Relaxed structures from a DFT study of interstitial H in amorphous In-Al-Zn oxide (In:Al:Zn = 3:1:2)

They can include metastable forms and reference structures, such as a clean host or a free molecule. Learned potentials proposed many of the starting structures, and made any amorphous part.

A periodic cell (Al11HIn33O88Zn22, charge +1), relaxed in r2SCAN:
155
Lattice="12.4592 0 0 0 12.4592 0 0 0 12.4592" pbc="T T T"
In 5.829 10.645 0.074
O 7.605 12.075 0.098
Zn 12.2 10.017 0.239
Zn 8.979 10.611 0.244
O 4.785 0.014 0.304
O 1.694 10.646 0.305
In 4.54 3.674 0.443
O 11.232 5.481 0.382
Zn 11.974 0.085 0.682
Al 0.446 4.944 0.708
Zn 8.735 0.98 0.982
O 5.898 2.114 1.005
O 0.29 3.21 1.085
O 8.466 3.929 1.367
O 11.528 8.536 1.374
O 1.295 6.181 1.559
O 8.609 6.948 1.551
O 2.852 8.828 1.691
O 1.834 0.711 1.786
O 10.489 0.848 1.766
Zn 2.066 2.616 1.837
O 5.29 5.671 1.823
In 3.348 6.808 1.784
Al 5.679 0.546 1.914
O 3.245 4.075 1.958
O 8.988 10.21 2.134
O 12.157 11.14 2.064
O 5.899 11.152 2.198
Zn 7.145 2.951 2.305
In 9.874 5.159 2.297
Zn 0.223 7.372 2.535
In 1.525 10.218 2.583
O 7.506 1.002 2.694
In 9.895 8.411 2.786
In 11.833 2.08 2.913
In 6.943 6.529 2.874
O 5.986 8.326 3.07
O 4.474 0.795 3.2
In 10.461 11.524 3.269
O 10.966 6.66 3.358
In 7.217 10.005 3.442
O 10.873 3.744 3.65
In 4.471 4.828 3.643
Zn 2.465 0.708 3.717
Zn 4.533 11.285 3.701
O 1.277 2.345 3.801
O 6.103 3.302 3.817
O 0.991 8.575 3.779
O 3.537 6.802 3.883
O 8.439 5.402 3.955
O 2.611 11.19 4.084
O 11.455 0.561 4.395
Al 7.859 0.739 4.433
O 1.266 5.24 4.399
O 10.683 9.75 4.426
O 8.407 8.388 4.508
O 8.52 11.539 4.486
Zn 11.927 5.596 4.725
Al 1.796 3.667 4.843
O 3.537 3.565 4.935
O 5.879 5.839 4.876
In 4.937 8.065 4.95
O 5.583 10.205 4.948
Zn 1.948 7.144 4.987
In 4.893 1.978 5.065
O 6.336 0.508 5.239
Zn 12.211 8.914 5.235
O 8.662 2.121 5.348
In 7.432 4.015 5.284
Zn 10.481 3.248 5.534
In 9.072 6.694 5.666
O 3.287 0.764 5.761
O 3.054 8.736 6.014
In 9.216 9.995 6.047
O 10.615 5.198 6.117
O 0.235 7.224 6.051
In 2.541 10.878 6.24
In 11.895 0.017 6.344
O 0.394 10.453 6.255
O 1.397 3.355 6.519
In 5.987 11.476 6.622
O 5.921 3.256 6.653
O 7.824 5.448 6.802
O 10.014 11.779 6.939
In 5.372 5.353 7.02
O 5.436 7.506 6.96
O 9.863 8.184 7.015
O 11.087 2.09 7.054
O 3.247 5.824 7.162
In 2.427 1.722 7.391
O 7.401 10.073 7.433
O 1.255 0.012 7.471
In 9.134 1.24 7.45
O 4.175 11.173 7.568
Al 2.163 4.532 7.694
In 11.813 6.287 7.655
O 7.176 0.467 7.868
In 3.428 7.856 7.906
Zn 0.169 9.831 8.034
Zn 6.624 8.328 8.259
Zn 6.488 2.469 8.376
O 3.323 3.34 8.362
Zn 12.062 3.133 8.459
O 0.606 4.854 8.463
O 8.487 2.949 8.688
In 8.306 5.184 8.839
O 12.08 8.126 8.923
O 2.051 9.451 8.893
O 6.151 4.981 9.006
O 10.325 5.865 9.076
In 7.771 11.383 9.145
In 9.852 8.111 9.205
O 1.084 2.054 9.277
O 7.896 7.359 9.33
O 4.873 8.686 9.272
O 11.972 11.072 9.392
O 2.246 6.882 9.61
In 4.1 10.657 9.615
O 9.541 0.302 9.654
In 0.995 12.446 9.654
Al 1.141 8.234 9.844
O 9.264 10.097 9.796
O 5.469 1.975 9.914
Zn 3.736 2.783 10.133
Zn 9.584 2.176 10.247
Al 10.462 11.332 10.205
O 2.914 12.184 10.323
O 11.241 3.214 10.398
O 6.073 11.359 10.382
Al 5.685 5.223 10.66
O 3.968 4.848 10.938
Zn 10.669 5.044 10.877
Al 2.563 5.916 11.041
O 8.676 5.028 11.13
Zn 4.827 7.978 11.089
H 7.631 9.458 11.112
In 0.755 2.76 11.295
O 10.029 7.74 11.271
In 6.338 1.01 11.455
O 6.146 6.715 11.46
O 1.223 4.886 11.567
O 0.876 8.483 11.57
O 0.514 0.689 11.658
O 4.092 9.698 11.71
O 8.337 2.105 11.776
O 6.287 4.039 11.794
In 8.155 7.093 11.846
O 2.946 2.378 11.893
O 10.71 11.145 11.963
O 3.2 7.218 12.102
O 7.503 9.275 12.06
Al 7.966 3.787 12.152
Zn 11.562 7.402 12.297
In 2.661 0.148 12.402
Al 2.52 9.047 12.431

A periodic cell (Al11HIn33O88Zn22, charge +1), relaxed in HSE06:
155
Lattice="12.4592 0 0 0 12.4592 0 0 0 12.4592" pbc="T T T"
In 5.836 10.646 0.067
O 7.609 12.078 0.105
Zn 12.221 10.004 0.235
O 4.794 0.002 0.298
O 1.714 10.641 0.329
Zn 8.982 10.607 0.262
In 4.51 3.604 0.395
O 11.236 5.479 0.367
Zn 11.966 0.074 0.674
Al 0.446 4.944 0.691
Zn 8.736 0.992 0.995
O 5.902 2.094 0.992
O 0.287 3.214 1.073
O 8.459 3.933 1.375
O 11.517 8.537 1.374
O 1.307 6.166 1.548
O 8.6 6.947 1.564
O 2.852 8.809 1.689
O 1.882 0.728 1.777
O 10.502 0.846 1.774
Zn 2.048 2.643 1.848
In 3.353 6.799 1.782
Al 5.697 0.529 1.907
O 3.284 4.068 1.929
O 5.294 5.723 1.86
O 12.174 11.137 2.067
O 9.002 10.203 2.155
O 5.917 11.137 2.19
Zn 7.122 2.948 2.3
In 9.853 5.154 2.322
Zn 0.227 7.367 2.508
In 1.538 10.207 2.58
O 7.508 1.005 2.698
In 9.903 8.411 2.808
In 11.815 2.081 2.932
In 6.942 6.542 2.89
O 6.018 8.335 3.133
O 4.502 0.783 3.198
O 10.966 6.654 3.331
In 10.482 11.517 3.273
In 7.228 10.018 3.46
O 10.844 3.73 3.646
In 4.48 4.834 3.635
Zn 2.481 0.705 3.7
Zn 4.547 11.288 3.7
O 1.262 2.355 3.782
O 6.102 3.304 3.821
O 0.985 8.57 3.764
O 3.548 6.807 3.884
O 8.425 5.421 3.971
O 2.618 11.178 4.077
O 11.468 0.545 4.397
Al 7.852 0.746 4.439
O 1.256 5.249 4.391
O 10.693 9.761 4.436
O 8.438 8.4 4.528
O 8.521 11.548 4.485
Zn 11.928 5.649 4.741
Al 1.793 3.678 4.817
O 3.53 3.555 4.888
O 5.868 5.814 4.902
Zn 1.949 7.147 4.973
In 4.93 8.069 4.963
O 5.587 10.218 4.958
In 4.893 1.982 5.054
Zn 12.236 8.934 5.237
O 6.335 0.52 5.255
In 7.404 4.031 5.287
O 8.646 2.133 5.355
Zn 10.464 3.275 5.546
O 3.281 0.776 5.738
In 9.057 6.703 5.692
O 3.06 8.738 6.023
O 10.612 5.226 6.116
O 0.226 7.227 6.056
In 9.225 10 6.051
In 2.55 10.872 6.228
In 11.889 0.015 6.347
O 0.416 10.461 6.274
O 1.396 3.367 6.491
In 5.989 11.483 6.625
O 5.905 3.263 6.654
O 7.83 5.44 6.806
O 10.014 11.787 6.928
In 5.362 5.351 7.029
O 5.421 7.498 6.958
O 9.85 8.196 7.025
O 11.073 2.091 7.053
O 3.25 5.817 7.183
In 2.4 1.732 7.343
In 9.129 1.245 7.436
O 7.4 10.089 7.43
O 1.238 0.038 7.466
O 4.171 11.185 7.561
Al 2.154 4.528 7.682
In 11.809 6.298 7.664
O 7.192 0.461 7.868
In 3.418 7.851 7.908
Zn 0.188 9.838 8.061
Zn 6.615 8.334 8.244
O 3.301 3.317 8.333
Zn 6.5 2.467 8.375
O 0.594 4.852 8.432
Zn 12.053 3.128 8.474
O 8.491 2.949 8.68
In 8.296 5.194 8.839
O 12.075 8.121 8.937
O 2.051 9.424 8.889
O 6.151 4.977 9.012
O 10.315 5.864 9.073
In 7.784 11.382 9.14
In 9.837 8.106 9.208
O 1.079 2.061 9.289
O 7.893 7.354 9.296
O 4.856 8.694 9.26
O 11.978 11.101 9.393
O 2.242 6.871 9.616
In 4.113 10.66 9.609
In 1.001 0.007 9.653
O 9.533 0.292 9.662
O 9.273 10.097 9.784
O 5.494 1.978 9.932
Al 1.142 8.221 9.852
Zn 3.745 2.772 10.095
Zn 9.564 2.171 10.245
Al 10.465 11.331 10.206
O 2.899 12.143 10.332
O 11.235 3.199 10.405
O 6.087 11.356 10.373
Al 5.689 5.221 10.668
O 3.972 4.842 10.927
Zn 10.65 5.022 10.873
Al 2.568 5.908 11.044
O 8.656 5.026 11.137
Zn 4.818 7.973 11.075
H 7.648 9.457 11.124
In 0.751 2.753 11.301
O 9.991 7.734 11.269
O 6.154 6.721 11.441
In 6.347 0.996 11.461
O 1.232 4.87 11.559
O 0.886 8.496 11.571
O 0.528 0.688 11.664
O 4.109 9.693 11.716
O 8.33 2.113 11.786
O 6.273 4.054 11.825
O 2.955 2.36 11.858
In 8.143 7.082 11.873
O 10.716 11.133 11.961
O 3.205 7.21 12.099
O 7.502 9.279 12.066
Al 7.952 3.789 12.165
Zn 11.509 7.396 12.311
In 2.667 0.139 12.403
Al 2.531 9.043 12.432

A periodic cell (Al11HIn33O88Zn22, charge +1), relaxed in r2SCAN:
155
Lattice="12.4592 0 0 0 12.4592 0 0 0 12.4592" pbc="T T T"
In 5.889 10.574 0.038
O 7.608 12.107 0.082
Zn 8.899 10.494 0.167
Zn 12.16 10.102 0.275
O 1.673 10.649 0.308
O 4.802 12.403 0.309
In 4.545 3.632 0.431
O 11.235 5.508 0.448
Al 0.444 4.962 0.738
Zn 12.275 0.175 0.873
Zn 8.824 0.911 0.93
O 5.897 2.072 0.993
O 0.299 3.227 1.112
O 8.378 4.043 1.374
O 11.597 8.537 1.405
O 8.704 7.007 1.505
O 1.292 6.181 1.613
O 1.779 0.708 1.727
O 2.882 8.837 1.685
O 10.569 0.87 1.762
Zn 2.068 2.617 1.827
O 5.285 5.66 1.815
In 3.34 6.815 1.818
Al 5.709 0.491 1.9
O 3.284 4.035 1.982
O 9.027 10.294 2.143
O 12.2 11.138 2.132
O 5.918 11.116 2.218
Zn 7.179 2.891 2.279
In 9.872 5.215 2.256
In 6.993 6.54 2.638
Zn 0.203 7.338 2.617
In 1.534 10.153 2.612
O 7.54 0.977 2.698
In 9.93 8.499 2.745
In 11.821 2.144 2.945
O 4.468 0.753 3.174
O 6.038 8.248 3.176
In 10.465 11.572 3.275
In 7.246 10 3.442
O 10.881 6.707 3.497
O 10.863 3.812 3.648
In 4.504 4.793 3.646
Zn 2.467 0.667 3.677
Zn 4.555 11.219 3.69
O 1.314 2.321 3.791
O 6.091 3.249 3.776
O 1.052 8.52 3.821
O 8.354 5.442 3.921
O 3.595 6.763 3.911
O 2.631 11.175 4.076
O 11.438 0.627 4.42
Al 7.875 0.748 4.449
O 1.303 5.197 4.355
O 10.761 9.79 4.426
O 8.471 8.47 4.505
O 8.55 11.556 4.525
Zn 11.964 5.477 4.7
Al 1.831 3.637 4.843
In 4.903 1.919 5.022
O 3.572 3.563 5.026
Zn 2.002 7.072 5.049
In 5.002 7.987 5.033
O 5.612 10.165 4.965
O 5.78 5.612 5.126
O 6.352 0.478 5.251
In 7.346 4.066 5.267
Zn 12.258 8.909 5.259
O 8.639 2.165 5.356
In 9.319 6.742 5.431
Zn 10.412 3.204 5.549
O 3.278 0.766 5.755
O 0.237 7.171 6.014
O 3.123 8.723 6.032
In 9.266 9.992 6.046
O 10.617 5.142 6.09
In 2.59 10.873 6.239
In 11.931 0.022 6.341
O 0.459 10.456 6.272
O 1.342 3.356 6.507
In 6.038 11.434 6.634
O 5.966 3.153 6.677
H 7.133 6.236 6.746
O 7.937 5.669 6.766
O 10.075 11.754 6.949
O 5.459 7.32 7.035
O 9.955 8.152 6.955
O 11.08 2.076 7.092
In 4.96 5.022 7.083
O 3.013 5.886 7.063
In 2.445 1.765 7.367
O 7.418 10.011 7.45
O 1.264 0.064 7.483
In 9.175 1.172 7.528
In 11.77 6.309 7.622
O 4.203 11.181 7.565
Al 2.018 4.562 7.683
O 7.23 0.387 7.913
In 3.443 7.854 7.927
Zn 0.201 9.868 8.065
O 3.363 3.487 8.268
Zn 6.594 8.305 8.297
Zn 6.54 2.346 8.383
Zn 12 3.137 8.506
O 0.511 4.862 8.49
O 8.489 2.956 8.689
O 6.115 4.985 8.948
In 8.277 5.175 8.89
O 12.108 8.127 8.9
O 2.078 9.437 8.9
O 10.288 5.844 9.015
In 9.877 8.101 9.154
In 7.768 11.263 9.219
O 1.165 2.146 9.277
O 7.91 7.361 9.343
O 4.878 8.695 9.27
O 12.032 11.108 9.419
O 2.267 6.862 9.611
In 4.094 10.662 9.614
In 1.011 0.062 9.651
O 9.572 0.314 9.68
O 9.389 10.087 9.668
Al 1.156 8.217 9.838
O 5.442 1.966 9.898
Zn 3.728 2.828 10.088
Al 10.504 11.335 10.216
Zn 9.599 2.19 10.291
O 2.927 12.211 10.299
O 11.237 3.27 10.434
O 6.045 11.389 10.37
Al 5.668 5.208 10.625
O 3.951 4.827 10.899
Zn 10.62 5.148 10.889
O 8.636 5.063 11.11
Al 2.571 5.918 11.06
Zn 4.835 7.997 11.109
O 10.102 7.594 11.199
In 0.75 2.793 11.313
O 6.117 6.692 11.427
In 6.333 1.001 11.45
O 0.515 0.724 11.648
O 1.225 4.906 11.601
O 0.895 8.457 11.564
In 8.101 7.305 11.715
O 4.053 9.701 11.679
O 8.36 2.146 11.807
O 6.262 4.012 11.755
O 2.965 2.378 11.881
O 10.652 11.068 11.962
Al 7.947 3.829 12.147
O 3.208 7.197 12.134
O 7.453 9.242 12.242
Zn 11.613 7.453 12.293
In 2.715 0.13 12.37
Al 2.506 9.049 12.426

A periodic cell (Al11HIn33O88Zn22, charge +1), relaxed in HSE06:
155
Lattice="12.4592 0 0 0 12.4592 0 0 0 12.4592" pbc="T T T"
In 5.894 10.57 0.033
O 7.606 12.113 0.101
Zn 8.897 10.495 0.187
Zn 12.162 10.111 0.278
O 1.685 10.649 0.322
O 4.81 12.389 0.303
In 4.525 3.567 0.398
O 11.236 5.513 0.445
Al 0.441 4.961 0.727
Zn 12.335 0.197 0.912
Zn 8.834 0.924 0.945
O 5.905 2.053 0.982
O 0.293 3.23 1.104
O 8.393 4.031 1.379
O 11.578 8.542 1.402
O 8.694 7.01 1.516
O 1.301 6.164 1.609
O 1.813 0.721 1.717
O 2.873 8.82 1.678
O 10.593 0.869 1.776
Zn 2.048 2.646 1.841
In 3.342 6.809 1.815
Al 5.731 0.475 1.892
O 5.287 5.713 1.858
O 3.321 4.026 1.958
O 12.221 11.134 2.139
O 9.039 10.291 2.164
O 5.935 11.106 2.213
Zn 7.164 2.893 2.277
In 9.855 5.225 2.265
Zn 0.199 7.34 2.584
In 1.547 10.143 2.608
O 7.549 0.984 2.704
In 6.995 6.569 2.651
In 9.933 8.5 2.76
In 11.795 2.152 2.973
O 4.49 0.746 3.166
O 6.064 8.263 3.232
In 10.485 11.566 3.278
O 10.88 6.705 3.473
In 7.255 10.015 3.462
In 4.51 4.803 3.644
Zn 2.48 0.666 3.665
O 10.845 3.817 3.652
Zn 4.569 11.229 3.688
O 1.296 2.328 3.775
O 6.09 3.258 3.777
O 1.041 8.518 3.804
O 8.337 5.46 3.936
O 3.598 6.77 3.911
O 2.637 11.164 4.068
O 11.452 0.61 4.425
O 1.292 5.2 4.359
O 10.765 9.802 4.436
Al 7.871 0.755 4.455
O 8.497 8.479 4.51
O 8.549 11.564 4.526
Zn 11.954 5.508 4.704
Al 1.828 3.641 4.825
In 4.904 1.923 5.008
O 3.564 3.547 4.974
Zn 1.989 7.076 5.026
In 4.988 7.997 5.042
O 5.609 10.181 4.974
O 5.761 5.592 5.152
O 6.351 0.491 5.262
In 7.325 4.071 5.268
Zn 12.273 8.923 5.259
O 8.626 2.18 5.357
In 9.299 6.75 5.451
Zn 10.391 3.228 5.566
O 3.277 0.771 5.734
O 0.225 7.174 6.017
O 3.124 8.718 6.041
In 9.273 10 6.047
O 10.606 5.169 6.091
In 2.6 10.857 6.223
In 11.926 0.018 6.345
O 0.481 10.461 6.287
O 1.349 3.356 6.486
In 6.035 11.443 6.633
O 5.952 3.159 6.68
H 7.121 6.228 6.742
O 7.923 5.667 6.77
O 10.075 11.761 6.937
O 5.453 7.329 7.026
O 9.934 8.163 6.96
O 11.065 2.078 7.092
In 4.973 5.028 7.098
O 3.038 5.865 7.101
In 2.425 1.761 7.329
O 7.411 10.028 7.443
O 1.244 0.087 7.482
In 9.178 1.17 7.53
In 11.772 6.311 7.626
O 4.197 11.187 7.557
Al 2.022 4.543 7.678
O 7.243 0.385 7.907
In 3.438 7.845 7.929
Zn 0.224 9.873 8.089
O 3.347 3.442 8.254
Zn 6.591 8.309 8.286
Zn 6.55 2.341 8.381
Zn 11.996 3.131 8.517
O 0.509 4.856 8.459
O 8.494 2.958 8.683
In 8.273 5.18 8.894
O 12.107 8.118 8.906
O 2.079 9.41 8.898
O 6.117 4.984 8.961
O 10.281 5.845 9.007
In 9.872 8.096 9.151
In 7.778 11.264 9.204
O 1.151 2.146 9.29
O 7.91 7.361 9.333
O 4.864 8.699 9.258
O 12.034 11.135 9.414
O 2.266 6.851 9.618
O 9.394 10.087 9.638
In 4.107 10.661 9.608
In 1.014 0.076 9.655
O 9.563 0.305 9.678
Al 1.158 8.201 9.843
O 5.474 1.969 9.924
Zn 3.743 2.813 10.066
Al 10.502 11.328 10.208
Zn 9.582 2.188 10.29
O 2.916 12.178 10.3
O 11.232 3.261 10.44
O 6.063 11.381 10.362
Al 5.672 5.205 10.64
O 3.954 4.818 10.892
Zn 10.602 5.132 10.887
O 8.619 5.052 11.105
Al 2.574 5.907 11.063
Zn 4.813 7.988 11.094
O 10.077 7.585 11.19
In 0.743 2.786 11.315
O 6.119 6.7 11.412
In 6.348 0.984 11.459
O 1.23 4.89 11.597
O 0.896 8.461 11.562
O 0.535 0.725 11.656
In 8.087 7.316 11.704
O 4.061 9.697 11.682
O 8.356 2.15 11.816
O 6.252 4.031 11.795
O 2.975 2.358 11.857
O 10.644 11.045 11.945
O 3.207 7.188 12.132
Al 7.941 3.829 12.158
O 7.449 9.244 12.249
Zn 11.581 7.457 12.295
In 2.728 0.123 12.363
Al 2.507 9.048 12.422

A periodic cell (Al11HIn33O88Zn22, charge +1), relaxed in r2SCAN:
155
Lattice="12.4592 0 0 0 12.4592 0 0 0 12.4592" pbc="T T T"
In 5.839 10.668 0.036
O 7.669 12.134 0.011
In 2.723 0.438 0.111
O 3.485 6.026 0.077
Al 2.501 9.627 0.065
Zn 8.829 10.448 0.116
Zn 11.864 9.688 0.161
O 4.869 0.101 0.257
Zn 10.219 7.057 0.305
O 10.894 5.248 0.366
In 4.564 3.976 0.537
Zn 11.824 12.362 0.507
Al 0.117 4.871 0.635
Zn 8.71 1.058 0.97
O 5.816 2.276 0.969
O 0.192 3.161 1.031
O 2.5 11.053 1.015
O 8.455 3.959 1.3
O 11.269 8.304 1.331
O 2.356 8.499 1.384
O 10.5 0.76 1.712
O 0.788 5.95 1.753
O 8.828 6.874 1.762
O 12.148 10.9 1.825
Al 5.7 0.674 1.884
O 1.607 1.004 1.893
Zn 1.996 2.892 1.958
O 5.812 5.176 1.956
In 2.736 6.535 1.963
O 3.235 4.272 2.125
O 9.016 10.204 2.088
O 5.891 11.252 2.174
Zn 6.986 3.23 2.252
In 9.883 4.976 2.471
O 7.471 1.103 2.617
Zn 12.448 7.431 2.572
In 1.494 10.18 2.661
In 12.006 1.919 2.821
In 7.088 6.508 2.928
In 9.81 8.418 2.941
O 6.12 8.321 2.988
O 4.432 0.898 3.135
In 10.489 11.486 3.152
In 7.223 10.09 3.341
O 10.963 3.56 3.629
Zn 4.519 11.379 3.626
Zn 2.445 0.78 3.706
In 4.623 4.862 3.697
O 10.875 6.659 3.693
O 3.626 6.852 3.783
O 0.964 8.509 3.796
O 1.317 2.502 3.93
O 6.193 3.269 3.953
O 8.503 5.282 4.057
O 2.608 11.213 4.085
O 11.707 0.365 4.272
Al 7.869 0.764 4.334
O 10.744 9.761 4.405
O 8.557 11.573 4.391
O 1.438 5.389 4.461
O 8.402 8.399 4.631
In 5.046 8.113 4.837
Al 1.893 3.797 4.938
Zn 12.114 5.694 4.862
O 5.944 5.975 4.869
O 5.587 10.249 4.865
Zn 2.061 7.25 5.022
In 4.913 2.012 5.08
O 3.634 3.7 5.077
O 6.348 0.516 5.157
O 8.765 2.029 5.331
Zn 12.193 8.86 5.309
In 7.612 3.874 5.372
Zn 10.726 3.206 5.525
In 9.312 6.643 5.636
O 3.297 0.776 5.688
O 3.135 8.765 5.914
In 9.253 10.005 6.007
O 10.85 5.123 6.229
O 0.391 7.266 6.217
In 2.59 10.908 6.212
O 0.46 10.405 6.258
In 11.96 12.412 6.294
O 6.005 3.25 6.643
O 1.412 3.489 6.604
In 6.023 11.516 6.556
O 7.975 5.455 6.75
In 5.473 5.378 6.927
O 5.462 7.549 6.875
O 10.072 11.776 6.859
O 11.212 2.031 7.034
O 10.066 8.21 6.968
In 2.397 1.712 7.297
O 7.461 10.134 7.317
In 9.193 1.197 7.408
O 3.359 5.882 7.394
O 4.225 11.172 7.543
O 1.317 12.438 7.465
O 7.207 0.45 7.839
Al 2.35 4.497 7.833
In 12.031 6.247 7.805
In 3.527 7.955 7.816
Zn 6.803 8.395 7.92
Zn 0.221 9.762 8.021
O 3.462 3.164 8.234
Zn 6.511 2.468 8.361
Zn 12.175 3.111 8.459
O 8.548 2.933 8.598
O 0.853 4.883 8.697
O 6.251 4.916 8.843
In 8.388 5.141 8.766
O 2.212 9.417 8.798
O 10.414 5.913 9.102
O 7.96 7.394 9.064
In 9.987 8.124 9.144
O 12.251 8.137 9.1
O 5.071 8.835 9.107
In 7.753 11.364 9.158
O 1.163 2.032 9.32
O 12.016 11.1 9.298
O 9.352 10.107 9.513
O 9.544 0.303 9.611
In 4.152 10.723 9.611
In 1.067 12.413 9.678
H 5.303 8.183 9.815
O 5.497 1.993 9.896
Al 1.283 8.491 10.039
Zn 3.736 2.715 10.106
Al 10.48 11.317 10.088
Zn 9.518 2.162 10.227
O 11.221 3.16 10.324
O 3.774 4.76 10.312
Al 5.475 5.215 10.348
O 2.425 7.215 10.345
O 6.046 11.408 10.348
O 2.901 12.07 10.51
Zn 10.568 4.942 10.83
O 5.723 6.914 10.825
O 8.559 5.184 11.008
Al 2.471 5.635 11.076
In 7.702 7.502 11.186
O 9.728 7.987 11.244
In 0.693 2.696 11.325
In 6.365 1.078 11.457
O 1.044 9.415 11.516
O 0.997 4.843 11.565
O 0.555 0.614 11.682
O 8.249 2.266 11.712
O 6.157 4.306 11.683
Zn 4.211 7.626 11.733
O 4.078 9.526 11.704
O 2.928 2.53 11.935
O 10.612 11.05 11.851
Al 7.854 3.97 12.098
O 7.301 9.241 12.243

A periodic cell (Al11HIn33O88Zn22, charge +1), relaxed in HSE06:
155
Lattice="12.4592 0 0 0 12.4592 0 0 0 12.4592" pbc="T T T"
Al 2.505 9.633 0.045
In 5.835 10.685 0.023
O 7.65 12.155 0.032
In 2.721 0.44 0.096
O 3.512 6.013 0.093
Zn 8.82 10.482 0.149
Zn 11.867 9.685 0.168
O 4.866 0.103 0.255
Zn 10.179 7.056 0.327
O 10.901 5.262 0.369
Zn 11.834 12.355 0.513
In 4.588 3.989 0.557
Al 0.118 4.873 0.626
Zn 8.713 1.074 0.989
O 5.819 2.273 0.97
O 0.188 3.167 1.032
O 2.481 11.058 0.989
O 8.461 3.96 1.307
O 11.241 8.312 1.332
O 2.394 8.508 1.37
O 10.511 0.75 1.724
O 0.817 5.963 1.716
O 8.823 6.869 1.801
O 12.159 10.894 1.836
Al 5.709 0.666 1.883
O 1.622 1.012 1.878
Zn 1.989 2.906 1.939
O 5.83 5.168 1.985
In 2.751 6.544 1.955
O 3.254 4.269 2.123
O 9.02 10.197 2.116
O 5.895 11.245 2.167
Zn 6.985 3.226 2.261
In 9.877 4.974 2.488
Zn 12.441 7.423 2.538
O 7.467 1.105 2.629
In 1.514 10.179 2.641
In 12.003 1.921 2.828
In 7.095 6.495 2.954
O 6.158 8.313 3.031
In 9.81 8.411 2.964
O 4.448 0.893 3.137
In 10.499 11.481 3.161
In 7.225 10.1 3.344
O 10.943 3.542 3.622
Zn 4.533 11.386 3.633
Zn 2.455 0.785 3.684
In 4.625 4.86 3.704
O 10.889 6.647 3.661
O 3.644 6.852 3.765
O 0.967 8.511 3.76
O 1.314 2.51 3.909
O 6.194 3.263 3.967
O 8.505 5.28 4.08
O 2.612 11.211 4.073
O 11.71 0.362 4.275
Al 7.855 0.763 4.346
O 10.744 9.766 4.412
O 8.551 11.575 4.393
O 1.442 5.395 4.453
O 8.434 8.387 4.657
In 5.05 8.11 4.837
Al 1.895 3.802 4.914
Zn 12.122 5.736 4.869
O 5.933 5.955 4.89
O 5.596 10.247 4.865
Zn 2.063 7.259 4.995
In 4.912 2.01 5.08
O 3.632 3.687 5.056
O 6.337 0.512 5.171
O 8.738 2.031 5.344
Zn 12.227 8.887 5.288
In 7.592 3.876 5.385
Zn 10.726 3.224 5.529
O 3.292 0.786 5.687
In 9.302 6.636 5.662
O 3.141 8.77 5.895
In 9.264 9.996 6.013
O 10.851 5.143 6.22
O 0.383 7.276 6.208
In 2.592 10.923 6.194
O 0.48 10.413 6.273
In 11.955 12.411 6.291
O 1.413 3.495 6.575
In 6.028 11.505 6.557
O 5.988 3.257 6.654
O 7.984 5.436 6.764
O 10.075 11.775 6.849
In 5.463 5.377 6.944
O 5.453 7.547 6.864
O 11.197 2.029 7.029
O 10.053 8.205 6.984
In 2.373 1.729 7.273
O 7.465 10.139 7.316
In 9.192 1.192 7.393
O 3.356 5.884 7.406
O 1.304 0.002 7.454
O 4.222 11.161 7.529
O 7.22 0.434 7.832
Al 2.331 4.501 7.816
In 12.019 6.264 7.796
In 3.524 7.96 7.785
Zn 6.795 8.399 7.905
Zn 0.246 9.766 8.043
O 3.422 3.163 8.238
Zn 6.522 2.443 8.358
Zn 12.153 3.108 8.476
O 8.548 2.917 8.59
O 0.826 4.885 8.658
In 8.382 5.132 8.777
O 2.208 9.364 8.795
O 6.25 4.938 8.851
O 10.404 5.913 9.083
O 7.95 7.405 9.058
In 9.979 8.112 9.147
O 12.247 8.125 9.107
O 5.048 8.832 9.092
In 7.768 11.365 9.154
O 1.141 2.031 9.324
O 12.021 11.112 9.305
O 9.355 10.098 9.519
O 9.537 0.286 9.617
In 4.166 10.732 9.601
In 1.062 12.429 9.674
H 5.281 8.186 9.795
O 5.511 1.989 9.908
Al 1.28 8.461 10.048
Zn 3.75 2.728 10.104
Al 10.482 11.308 10.093
Zn 9.507 2.155 10.224
O 11.216 3.153 10.336
O 3.792 4.762 10.328
O 6.058 11.398 10.333
Al 5.488 5.226 10.364
O 2.418 7.201 10.405
O 2.887 12.043 10.493
Zn 10.568 4.944 10.827
O 5.723 6.926 10.831
O 8.569 5.139 10.984
Al 2.489 5.614 11.107
In 7.673 7.566 11.154
O 9.698 7.935 11.231
In 0.69 2.69 11.327
In 6.365 1.097 11.48
O 1.041 9.398 11.515
O 1.006 4.824 11.561
O 0.557 0.617 11.678
O 8.251 2.262 11.725
O 6.166 4.317 11.7
Zn 4.185 7.628 11.708
O 4.085 9.538 11.695
O 2.921 2.519 11.927
O 10.61 11.045 11.855
Al 7.866 3.967 12.104
O 7.297 9.271 12.244
